Simulation summary

Formula	Space group	Functional	n_max − n_min	Index of refraction	experiment
MoCaO₄	C2/m	HSE06, of the electrons alone, at long wavelengths	0.020	1.674	MoCaO4 (powellite, I41/a): size of the birefringence = 0.011 (at 589 nm); MoCaO4 (powellite, tetragonal, I41/a): refractive index = 1.974 (at 589 nm)
Fe₂GeO₅	P1̄	HSE06, on the structure from r2SCAN+U, of the electrons alone, at long wavelengths	0.105	2.118	-
WRb₂O₄	C2/m	HSE06, of the electrons alone, at long wavelengths	0.011	1.561	-
Pr2NiMnO6	P21/c	HSE06, on the structure from r2SCAN+U, of the electrons alone, at long wavelengths	0.034	2.379	-
AcBiO3	P21/c	r2SCANh, of the electrons alone, at long wavelengths	0.155	2.233	-
In2V2O7	Fd-3m	HSE06, on the structure from r2SCAN+U, of the electrons alone, at long wavelengths	0.000	2.470	-
Nb₂Ca₂O₇	C2/m	r2SCAN, of the electrons alone, at long wavelengths	0.102	1.835	Nb2Ca2O7 (P21): refractive index = 2.17 (single crystal, greatest principal value)
CdCu₂SiTe₂S₂	C2	HSE06, of the electrons alone, at long wavelengths	0.096	2.729	-